{"formula": "hydroxylated α-cristobalite SiO2(101) (single silanols, 4.9 OH/nm²)", "case": "reaction O-Si(NCO)3* + H2O → O-Si(NCO)2(OH)* + HNCO (co-reactant's ligand exchange; following O-H* + Si(NCO)4 → O-Si(NCO)3* + HNCO; the grafted Si is bonded to one O of the surface), in-plane supercell area of 1.63 nm²", "xc": "transition-state theory on r2SCAN+rVV10", "remark": "this method missed its lab check on barriers", "log10 of the rate constant of crossing the barrier in s⁻¹ (from the adsorbed state, 300 °C)": 3.8, "log10 of the rate constant of crossing the barrier in s⁻¹ (from the adsorbed state, 400 °C)": 4.8}
{"formula": "β-Si3N4(0001) with 6.0 NH2 and 6.0 NH per nm²", "case": "reaction N-Ti(NH2)(NMe2)2* + NH3 → N-Ti(NH2)2(NMe2)* + HNMe2 (co-reactant's ligand exchange; following N-H* + Ti(NMe2)4 → N-Ti(NMe2)3* + HNMe2 and then N-Ti(NMe2)3* + NH3 → N-Ti(NH2)(NMe2)2* + HNMe2; the grafted Ti is bonded to one NH of the surface), 1.50 nm² cell", "xc": "transition-state theory on rev-vdW-DF2//r2SCAN+rVV10", "remark": "r2SCAN+rVV10 missed its lab check on barriers", "log10 of the rate constant of crossing the barrier in s⁻¹ (from the adsorbed state, 300 °C)": 4.8, "log10 of the rate constant of crossing the barrier in s⁻¹ (from the adsorbed state, 400 °C)": 5.9}